Simulation summary

- cubic Mn4Ir7Ge6 in Im-3m, No. 229, silver on the iridium site (6-fold site), 1 in 14: r2SCAN meta-GGA (remark: not the ground state) lattice constant a 8.076 Å, mean distance from the doped site to its 6 nearest neighbours 2.556 Å, change in volume per atom 1.463 %
- trigonal SrBi2O6 in P-31m, No. 162, yttrium on the strontium site, 1 in 6: r2SCAN meta-GGA lattice constant a 5.594 Å, lattice constant c 5.225 Å, mean distance from the doped site to its 6 nearest neighbours 2.378 Å, change in volume per atom -1.815 %
- orthorhombic ZrGa2 in Cmmm, No. 65, hafnium on the zirconium site, 25% Hf: r2SCAN meta-GGA lattice constant a 3.971 Å, lattice constant b 12.88 Å, lattice constant c 4.120 Å, mean distance from the doped site to its 12 nearest neighbours 2.934 Å, change in volume per atom -0.822 %
- Ni4AgCu4Sn3 in Cm, Ga substituting for Sn (next to 2 Ag, 6 Cu and 4 Ni), 1 in 9: r2SCAN meta-GGA lattice constant a 13.77 Å, lattice constant b 3.695 Å, lattice constant c 7.760 Å, mean distance from the doped site to its 12 nearest neighbours 2.649 Å, change in volume per atom -1.307 %
- orthorhombic AgAlSTe in I212121, No. 24, iodine on the tellurium site, 1 in 8: r2SCAN meta-GGA lattice constant a 5.956 Å, lattice constant b 6.328 Å, lattice constant c 10.98 Å, mean distance from the doped site to its 4 nearest neighbours 3.274 Å, change in volume per atom 1.050 %
- Sr2Pd2Bi3, (100) film, about 11 Å thick (on the ordered crystal's own axes): GGA-PBEsol lattice constant a 4.486 Å, lattice constant b 7.930 Å, mean distance to the nearest neighbour 2.840 Å, height between the outermost atoms 8.439 Å
- orthorhombic BaLaCuS3 in Cmcm, No. 63: r2SCAN meta-GGA lattice constant a 4.147 Å, lattice constant b 13.50 Å, lattice constant c 10.81 Å, density 4.786 g/cm³, mean distance to the nearest neighbour 2.580 Å, mean distance from Ba to its 6 nearest neighbours 3.212 Å
- monoclinic MoVPt2Se8 in P2, No. 3: r²SCAN+rVV10 (remark: doubtful) lattice constant a 5.973 Å, lattice constant b 6.940 Å, lattice constant c 6.223 Å
- tetragonal HfZrAg in P4/nmm, No. 129, zinc on the silver site, 1 in 8: r2SCAN meta-GGA lattice constant a 3.148 Å, lattice constant c 12.56 Å, mean distance from the doped site to its 12 nearest neighbours 2.988 Å, change in volume per atom -0.621 %
- AlB2-type yttrium diboride: r2SCAN meta-GGA lattice constant a 3.299 Å, lattice constant c 3.866 Å [lab value: a = 3.298, c = 3.843 Å (hexagonal)]
- monoclinic GeTi3O8 in P2/m, No. 10: r2SCAN meta-GGA lattice constant a 4.560 Å, lattice constant b 2.935 Å, lattice constant c 9.134 Å, β of the conventional cell 90.26 °
- orthorhombic indium monosulfide in Pnnm, No. 58, zirconium on the indium site, 1 in 16: r2SCAN meta-GGA lattice constant a 4.050 Å, lattice constant b 11.39 Å, lattice constant c 4.001 Å, mean distance from the doped site to its 4 nearest neighbours 2.549 Å, change in volume per atom -7.065 %